{"formula": "interfacial Ta in the Ru(0001)/N-TiN(111) coincidence interface (N-terminated TiN)", "case": "one solute atom per 1.01 nm², matched at 16:13 surface cells, rotated by 13.9°, TiN strained by 0.3% and 0.3%", "xc": "r²SCAN", "remark": "not checked against measurements; an idealized interface, with no sites tried inside the TiN", "ΔE_seg (free surface) for a solute moving from a bulk Ru substitutional site onto the Ru fracture surface, negative if bound [eV]": -0.49}
{"formula": "P solute at the hcp Ru Σ7 (0001) twist grain boundary", "case": "one solute atom per 1.33 nm²", "xc": "r²SCAN", "remark": "not checked against measurements", "surface segregation energy from a substitutional site in bulk Ru, solute at its most stable site on either fracture surface (negative if bound) [eV]": -2.65}
{"formula": "Si at the coincidence interface of Ru(0001) with Si-terminated 3C-SiC(111)", "case": "one solute atom per 0.76 nm², matched at 4:3 surface cells, rotated by 30°, SiC strained by 1.4% and 1.4%", "xc": "r²SCAN", "remark": "not checked against measurements; an idealized interface, with no sites tried inside the SiC", "ΔE_seg (free surface) for a solute moving from a bulk Ru substitutional site onto the Ru fracture surface, negative if bound [eV]": -1.14}
{"formula": "cobalt at the coincidence interface joining Ru(0001) to β-Si3N4(0001)", "case": "one solute atom per 1.58 nm², matched at 25:3 surface cells, rotated by 30°, Si3N4 strained by 2.6% and 2.6%", "xc": "r²SCAN", "remark": "not checked against measurements; an idealized interface, with no sites tried inside the Si3N4", "ΔE_seg (free surface) for a solute moving from a bulk Ru substitutional site onto the Ru fracture surface, negative if bound [eV]": -0.50}
{"formula": "Co at the coincidence interface of Ru(0001) with bcc Ta(110)", "case": "one solute atom per 0.76 nm², matched at 6:5 surface cells, rotated by 19.5°, Ta strained by 0.2% and -1.8%", "xc": "r²SCAN", "remark": "not checked against measurements; an idealized interface, with no sites tried inside the Ta; the conductor would break within itself first", "ΔE_seg (free surface) for a solute moving from a bulk Ru substitutional site onto the Ru fracture surface, negative if bound [eV]": -0.44}